Computed values

Compound  Space group  Case  Method  Remark  ²⁹Si isotropic hyperfine coupling constant [MHz]  Anisotropic ²⁹Si hyperfine constant b (A∥ = a + 2b) [MHz]
4H-SiC  P63mc  vacancy of C next to a vacancy of C, 4H polytype, charge +1, spin 1/2, on the hexagonal site of C and the quasi-cubic site of C, about Cs symmetry, nucleus: Si with 2 C at 2.02 to 2.03 Å and 3 Si at 2.38 to 2.64 Å, 2.62 Å from the atom with the most spin  DD-PBE0 on HSE06 geometries  the isotropic part lacks core polarization  83.2  -8.20
alpha-quartz SiO2  -  substitutional As on the Si site (AsSi), charge 0, spin 1/2, about C2 symmetry, nucleus: Si with 4 O at 1.60 to 1.62 Å, 4.55 Å from the atom with the most spin, mean of 2 alike  r2SCAN on HSE06 geometries  this charge is never the stable one; the isotropic part lacks core polarization  0.76  -0.21
Si  -  substitutional C impurity neighboring a substitutional Pt impurity (CSi–PtSi), charge -1, spin 1/2, about Cs symmetry, nucleus: Si with 4 Si at 2.35 to 2.37 Å, 6.02 Å from the atom with the most spin, mean of 2 alike  HSE  the isotropic part lacks core polarization  -31.0  -3.67
beta-Si3N4  -  substitutional P on the Si site (PSi), charge 0, spin 1/2, about C1 symmetry, nucleus: Si with 4 N at 1.72 to 1.74 Å, 3.15 Å from the atom with the most spin  DD-PBE0 on HSE06 geometries  this charge is never the stable one; the isotropic part lacks core polarization  -130  -8.13